First-principles data

Formula, Symmetry, Theory, Surface energy [J/m2]
AlFeV6(111) surface, "Pm-3, #200", r2SCAN, 2.71